At the r2SCAN on r2SCAN+rVV10 geometries level, intact adsorbed AlMe2F on α-cristobalite SiO2(101) surface with 4.9 single silanol groups per nm² (coverage 0.61 × 10¹⁴ cm⁻²) shows an adsorption-induced vacuum level shift ΔE_vac (relative to the surface without adsorbate) of 0.11 eV.
According to r2SCAN on r2SCAN+rVV10 geometries, reacted hexafluoroacetylacetone (enol) (inserted into a surface Si-Si bond) on Si(100)-(2×1) with one OH and one H coadsorbed on each dimer in a non-alternating arrangement along the row (coverage 0.85 × 10¹⁴ cm⁻²) (remark: other products may be lower) has an adsorption-induced vacuum level shift ΔE_vac (relative to the surface without adsorbate) of 0.73 eV.
At the r2SCAN on r2SCAN+rVV10 geometries level, the adsorbed product of the step SiMe3Cl → SiMe3* + Cl* on clean (-111)-oriented monoclinic HfO2 surface (coverage 0.76 × 10¹⁴ cm⁻²) (remark: the product may have lower forms) shows an adsorption-induced vacuum level shift ΔE_vac (relative to the surface without adsorbate) of 0.08 eV.
At the r2SCAN on r2SCAN+rVV10 geometries level, intact adsorbed MgCp2 on α-Al2O3 (0001) (hydroxylated, bridging OH: 15.3 nm⁻²) (coverage 0.73 × 10¹⁴ cm⁻²) (remark: partly dissociated, with a bond stretched by over 18%) shows an adsorption-induced vacuum level shift ΔE_vac (relative to the surface without adsorbate) of 1.41 eV.